When La2RhSn4 (space group Amm2) is calculated with DFT-PBEsol, the Debye temperature Θ_D from the average sound velocity is 234.3 K. We ran DFT-r2SCAN on Ru6 Ti5 W1 (space group Immm) and found that its a-axis length is 4.342 Å, its unit cell dimension b is 6.142 Å, its unit-cell parameter c is 13.02 Å, its ρ is 9.846 g/cc, its mean nearest-neighbor separation is 2.647 Å and its min. internuclear distance is 2.645 Å. When neutral antisite strontium on the zinc sublattice in Mg2 Sr1 Zn2 (space group I4/mmm) (25-atom simulation cell, with respect to the elemental phases) is calculated with DFT-PBEsol, the E_form is 1.83 eV. When a neutral barium vacancy in Al2 Ba1 Mg1 Si1 (space group Imm2) (25-atom simulation cell, with respect to the elemental phases) is calculated with DFT-HSE06 (remark: doubtful: it includes the strain energy of another functional's geometry), the E_form is 2.91 eV. We ran r2SCAN+SOC on Ag1 Au1 In4 Yb2 (space group Amm2) and found that its D(E) averaged from about 0.4 eV below to about 0.4 eV above E_F is 2.628 states/eV per atom and its mixing enthalpy with respect to Cmcm YbAuIn2 and Cmcm YbAgIn2 is 4.116 meV per atom. When Au1 Pd8 Sr3 (space group C2/m) is calculated with DFT-r2SCAN, the a-axis length is 9.512 Å, the unit cell dimension b is 5.492 Å and the unit-cell parameter c is 9.555 Å. We ran MACE-MPA-0+D3(BJ) (machine-learned potential) on SrNiH6 (space group R-3m) and found that its Hill-averaged shear modulus G_H is 24.06 GPa, its polycrystalline Young's modulus (Hill) is 61.51 GPa, its elastic tensor component C11 is 94.32 GPa, its elastic tensor component C12 is 31.86 GPa, its elastic tensor component C13 is 27.37 GPa and its elastic tensor component C33 is 63.47 GPa. When Ag2 Al3 Cu7(010) (space group Imm2) (slab thickness = 5.5 Å) is calculated with DFT-HSE06, the D(E) averaged from about 0.2 eV below to about 0.2 eV above E_F is 0.310 states/eV per atom. When a neutral argon interstitial in Ac1 Mn1 O1 Te2 (space group C2/m) (30-atom simulation cell, with respect to the elemental phases) is calculated with r2SCAN+rVV10 (remark: not the ground state; doubtful: it includes the strain energy of another functional's geometry), the E_form is 4.24 eV. We ran DFT-PBEsol on Ag3 La5 (space group P4/mmm) and found that its D(E) averaged from about 0.2 eV below to about 0.2 eV above E_F is 1.186 states/eV per atom, its Hill-averaged shear modulus G_H is 18.75 GPa, its polycrystalline Young's modulus (Hill) is 48.07 GPa, its elastic tensor component C11 is 59.49 GPa, its elastic tensor component C12 is 32.18 GPa and its elastic tensor component C13 is 28.32 GPa. We ran PET-OMat-S (machine-learned potential) on W substituting for Ti in A15 Ti3Ir (space group Pm-3n) (1 in 24) and found that its ΔE_sub is 0.33 eV. We ran DFT (LDA) on CuAl2-type FeGe2 and found that its D(E) averaged from about 0.4 eV below to about 0.4 eV above E_F is 0.544 states/eV per atom, its spin polarisation in the vicinity of the Fermi level is -21.12 % and its highest spin moment of any atom is 1.558 μ_B. When it is measured, the ordered moment is 1 μB (for Fe, 4.2 K, approximate). When a carbon dopant on a nitrogen site in As1 N1 V3 (space group Cmcm) (substitution level 1/6) is calculated with PBEsol+DMFT, the largest persistent d-electron local moment in the paramagnet is 0.291 μ_B and the largest equal-time local magnetic moment of any d shell is 1.869 μ_B. We ran DFT-PBEsol on O3 Sn1 Zn1 (space group R32) (remark: doubtful) and found that its ε_s is 15.5. We ran DFT-PBEsol on a sodium dopant on a calcium site in Ag3 Ca1 Sr1 (space group Cmcm) (substitution level 1/6) and found that its ΔE_sub is 0.87 eV. When a neutral sulfur vacancy (site 4 of 5) in Cr3 K1 S5 (space group C2/m) (36-atom simulation cell, with respect to the elemental phases) is calculated with DFT-PBEsol (remark: not the ground state), the E_form is 2.89 eV.